DFT results

| formula | space group | functional | result |
|---|---|---|---|
| Ir2FeGa | P4/mmm | r2SCAN | Vzz(Ir) -2.46 ×10²¹ V/m²; (Vxx − Vyy)/Vzz at the Ir site 0.00; abs(CQ) for Ir 48.5 MHz; highest pure quadrupole resonance frequency of iridium 24.2 MHz |
| Ra2EuBiO6 | C2/m | r2SCAN | nearest-neighbour Bi–O distance 2.11 angstrom; nearest-neighbour Eu–O distance 2.28 angstrom; nearest-neighbour Ra–O distance 2.97 angstrom |